Simulation summary

We ran ωB97M-V/SMD//B3LYP-D4 with 12 explicit outer waters on the reaction of [TaO(OH)₃(H₂O)₂] with C₂H₄O₂ in water to give [Ta(C₂H₃O₂)(OH)₄(H₂O)] and H₂O (ligand, in any protonation state: acetate) (remark: not checked against measurements, and ωB97M-V/SMD's mean absolute error on binding constants is 1.8 log units) and found that its decadic logarithm of Keq at 25 °C is 1.9 and its ΔrG⦵(25 °C) is -11.1 kJ/mol.
When indium phosphide [F-43m] (under (110)[1-10] shear, all other stress components relaxed) is calculated with RPBE, the shear stress based on instantaneous area at a shear strain γ of 21% is 3.70 GPa, the shear stress based on instantaneous area at a shear strain γ of 24.5% is 4.12 GPa, the shear stress based on instantaneous area at a shear strain γ of 28% is 4.51 GPa, the shear stress based on instantaneous area at a shear strain γ of 31.5% is 4.84 GPa, the shear stress based on instantaneous area at a shear strain γ of 35% is 5.13 GPa and the shear stress based on instantaneous area at a shear strain γ of 38.5% is 5.27 GPa.
We ran PBEsol + defect scattering theory on Cl incorporated on the Al sublattice in AlNb3 [#223] (remark: not checked against measurements; the lattice has imaginary phonons in one or more functionals; may not be converged with the cell's size; may depend on the cell's size) and found that its residual resistivity per atomic percent in the dilute limit is 51.8 μΩ cm per at.%.
When gaseous Ge(SiH3)⁻ (triplet, anion of: (silyl)germanium) is calculated with ωB97X-D3(BJ), the ZPVE is 0.636 eV, the smallest harmonic wavenumber is 325 cm⁻¹ and the max. harmonic vib. freq. is 2081 cm⁻¹.
When the gas-phase reaction Cu(nacnac)(CNMe) → Cu(nacnac) + CNMe (CNMe: methyl isocyanide, nacnac: N,N'-dimethyl-2,4-pentanediiminato) is calculated with PBE0-D3(BJ), the reactant Cu-C distance to the leaving group is 1.796 Å, the total Wiberg-Mayer bond index to the leaving ligand is 0.65, the relaxed bond force constant k_relaxed for the bond that dissociates is 243 N/m, the Bader fragment charge of the leaving ligand before dissociation is -0.05 e and the electronic bond dissociation energy without fragment relaxation is 189 kJ/mol.
We ran r2SCAN on a Ga atom (bonded to 4 O at 1.84 to 1.87 Å) in amorphous InGaZnO₄ cooled from the melt at 270 K/ps (quenched sample no. 7, free of defects) (remark: such values missed their lab check; a learned potential made the glass) and found that its quadrupole interaction constant C_Q of the ⁷¹Ga nucleus is 20.1 MHz and its ηQ is 0.31.
When S-site Si (Si_S) in 3R-molybdenum disulfide [R3m] (lattice site of multiplicity 3 and Wyckoff letter a, bonded to 3 Mo, bond lengths averaging 2.40 Å) is calculated with HSE06 (remark: a lower state may be missing; a further charge may be stable; a charge may not be stable), the lowest charge state that is stable is -2 e.
We ran transition-state theory on rev-vdW-DF2//r2SCAN+rVV10 on the reaction RuO4 → RuO4* (in which the surface's Si-N bond parts) at a full inhibitor layer of benzenethiol (bound by PhSH + NH2* → C6H5S* + NH3; 3.4 per nm²) on amorphous Si3N4 with 4.3 NH2 and 4.3 NH per nm² (1.16 nm² cell, gas at 10 Pa) (remark: not checked against measurements; from a constrained structure, not a true saddle; its edge-sharing tetrahedra may be unusually reactive; one patch of a glass that a learned potential made; the final products' energy is unknown; the slab has a lower form; with estimated vibrations) and found that its log10 of the net rate per site in s⁻¹ at 150 °C, ignoring competing reactions is -33.3, its log10 of the net rate per site in s⁻¹ at 250 °C, ignoring competing reactions is -26.8 and its log10 of the net rate per site in s⁻¹ at 350 °C, ignoring competing reactions is -22.3.
When a Ti atom (bonded to 4 I, and to O and 2 Ru of the surface) of intact adsorbed TiI4 on Ru(0001) with a quarter monolayer of atomic oxygen adsorbed at hcp hollows in a (2×2) arrangement (surface coverage 0.99 nm⁻²) is calculated with r2SCAN on r2SCAN+rVV10 geometries (remark: partly dissociated, with a bond stretched by over 18%; at best metastable, as a reacted form is lower; a bond of the surface opens), the ground-state Bader charge of Ti is 1.69 e, the Bader charge on core-ionised Ti, counting the hole's positive charge is 1.31 e and the Bader electron gain ΔN of the adsorbate in response to core ionization (overestimates the transferred charge) is 1.21.
When AlH2F adsorbed on Al-terminated RuAl(100) is calculated with r2SCAN+rVV10//rev-vdW-DF2 (remark: the same calculation in rev-vdW-DF2 missed its lab check), the adsorption energy, with more negative values meaning stronger binding is -2.67 eV and the energy of formation from Al(s), HF(g) and H₂(g) is -2.99 eV.
We ran HSE06 on r2SCAN geometries on an O atom (bonded to 2 In and 1 Ga at 1.90 to 2.32 Å) in amorphous multicomponent oxide with In, Ga and Zn cations in a mole ratio of 3:1:1 (quenched sample no. 4, free of defects) (remark: such values missed their lab check; a learned potential made the glass) and found that its ¹⁷O QCC (C_Q) is -3.76 MHz.
When wurtzite Al0.67Sc0.33N with Y on 8.33% of the cation sites ((0001) film at +2% biaxial strain, one quasi-random Al28Sc16Y4N48 cell) is calculated with r2SCAN+rVV10, the effective coordination number (ECN) of Al is 3.9, the mean bond length at Al sites is 1.928 Å, the effective coordination number (ECN) of Sc is 4.1, the mean bond length at Sc sites is 2.108 Å, the effective coordination number (ECN) of Y is 4.3 and the mean bond length at Y sites is 2.239 Å.